tetragonal AgLaSe2 [P-421m] was studied in r²SCAN+rVV10, where its average QTAIM atomic volume of Ag equals 23.2 Å³, its average QTAIM atomic volume of La equals 21.5 Å³ and its average QTAIM atomic volume of Se equals 32.6 Å³.